DFT results

Task: estimate the r2SCAN+rVV10 result for the (111) surface of OsInGa2 [P42/mnm].
Answer: surface energy per unit area 1.42 J/m2

Task: estimate the r2SCAN result for Pb2Zr11N10 [C2/m].
Answer: elongation of the equilibrium crystal shape 1.01, flatness of the crystal's equilibrium form 15.06, relative area of the most exposed facet family in the Wulff construction 89 %, weighted surface energy of the Wulff shape 0.27 J/m2 and particle sphericity from the Wulff construction 0.35